Calculated properties

[r2SCAN on HSE06 geometries] MgO (magnesium oxide), N substitutional on O paired with a Ti substitutional on Mg, charge 0, spin 1/2, about C4v symmetry, nucleus: Ti with 1 N at 1.89 Å and 5 O at 2.13 to 2.20 Å, part of the defect and with the most spin (remark: transition-metal guests' couplings missed their lab check; the orbital term is left out, and may be large; in a test radical the isotropic part was over 25% off the all-electron value): dipolar hyperfine constant T for ⁴⁷Ti (A∥ = a_iso + 2T) = 15.6 MHz
[hybrid DFT (HSE06)] rutile O2Ti, Ga substitutional on Ti paired with an O monovacancy, charge 0, spin 1/2, about C1 symmetry, nucleus: Ti with 6 O at 1.86 to 2.03 Å, 2.83 Å from the atom with the most spin (remark: hardly checked against measurements for such a metal; the defect's images may have set the spin's place; the orbital term is left out, and may be large): dipolar hyperfine constant T for ⁴⁷Ti (A∥ = a_iso + 2T) = -1.16 MHz
[DD-PBE0 on HSE06 geometries] ferroelectric orthorhombic HfO2, C substitutional on O paired with a Ti substitutional on Hf, charge +1, spin 1/2, on the O site with 3 Hf at a mean 2.10 Å, about C1 symmetry, nucleus: Ti with 6 O at 1.92 to 2.20 Å and 1 C at 1.94 Å, part of the defect, 1.94 Å from the atom with the most spin (remark: transition-metal guests' couplings missed their lab check; this charge is never the stable one; the electron may be partly the host's own; the orbital term is left out, and may be large): dipolar hyperfine constant T for ⁴⁷Ti (A∥ = a_iso + 2T) = -3.77 MHz
[r2SCAN on HSE06 geometries] AlN (aluminum nitride), Si substitutional on Al paired with a Ti substitutional on Al, charge +1, spin 1/2, about C1 symmetry, nucleus: Ti with 4 N at 1.95 to 2.06 Å, part of the defect and with the most spin (remark: transition-metal guests' couplings missed their lab check; the orbital term is left out, and may be large; in a test radical the isotropic part was over 25% off the all-electron value): dipolar hyperfine constant T for ⁴⁷Ti (A∥ = a_iso + 2T) = 14.3 MHz